| Formula | Symmetry | System | Method | Remark | Result |
|---|---|---|---|---|---|
| pristine β-Si3N4(0001) | - | surface N atom (bonded to Si, and to N of the adsorbate; 0.1 Å below the adsorbate-free surface's top heavy atom) beside reacted NF3 (split into N (on N) and 3 × F (on Si)), 0.67 nm⁻² coverage | r2SCAN+rVV10 | the surface is metastable, as it has a lower form; other products may be lower | length of the N–Si bond 1.98 Å; d(N_surf–N_ads) 1.10 Å |
| theta-Al2O3 | C2/m | N on O's site next to Si on Al's site, charge 0, at a 4-fold site of O, Cs symmetry | HSE06 at r2SCAN's lattice | - | N–Si bond length at the defect 1.675 Å |